Computed values

crystal	space group	functional	result
calcium diazenide	I4/mmm, No. 139	r2SCAN+rVV10	spin polarisation of the current, negative for the minority spin 0.0 %; root-mean-square Fermi velocity 2.70 10⁵ m/s; lowest plasma frequency of any direction 0.88 eV; resistivity times mean free path 94.5 10⁻¹⁶ Ω m²; resistivity times mean free path, along the best axis 57.5 10⁻¹⁶ Ω m²; resistivity times mean free path, along the worst axis 139.4 10⁻¹⁶ Ω m²
calcium tantalum vanadium oxide CaTaVO6	P1, No. 1	r2SCAN+rVV10	lowest optical vibration 120 cm⁻¹; highest vibration at Γ, with the longitudinal shift 951 cm⁻¹; total width of the hyperbolic ranges 668 cm⁻¹; lowest polar vibration 120 cm⁻¹
rhodium lead bismuth sulfide Rh3PbBiS2	R-3m, No. 166	DFT (PBEsol)	magnetic moment 0.0 μB/atom
rocksalt yttrium monosulfide	Fm-3m, No. 225	DFT (PBEsol)	logarithmic mean energy of the phonons that couple 15.9 meV; London penetration depth without defects 36 nm; coherence length without defects 305 nm; spread of the superconducting gap over the Fermi surface 60 %; product of λ and the phonons' mean square energy 230 meV²